Simulation summary

When HgCdBeTe₃(0 1 0) surface (No. 8) (10.9 Å film) is calculated with HSE06, the VBM depth below vacuum is 5.57 eV. When the point defect W_Re in ReBa₂LiN₄ (No. 11) (1 in 4) is calculated with r2SCAN (remark: doubtful: two programs disagree under PBEsol), the substitution energy E_sub is 0.88 eV.